Calculated properties

B3 C2 Cs1 N2 [P-6]; r²SCAN; K0: 77 GPa
Cu4 P2 Sc1 [P4_2/mnm]; r²SCAN; net magnetization: 0.0 μ_B/atom
ZrNi4Ge2 [P42/mnm], (201) surface, no spin; LDA; surface energy per unit area: 2.2 J m⁻²
Ca8 Fe8 La8 Mn1 O48 Ta7 [P1]; r²SCAN+U (remark: the magnetic order is undecided); net magnetization: 0.0 μ_B/atom